DFT results

Q: What does r2SCAN give for orthorhombic CaMn$_2$PN (space group Cmcm) (at T = 300 K)?
A: The frequency at 50% cumulative lattice thermal conductivity for 100 nm grains is 106 cm⁻¹ and the frequency at 90% cumulative lattice thermal conductivity for 100 nm grains is 217 cm⁻¹.

Q: What does r2SCAN+U+rVV10 give for CoBr2 (space group P-3m1)?
A: The u$_{rms}$,∥c(Co, 298 K) is 0.151 Å, the rms displacement of Co perpendicular to c at 298 K is 0.106 Å, the u$_{rms}$,∥c(Br, 298 K) is 0.129 Å and the rms displacement of Br perpendicular to c at 298 K is 0.112 Å.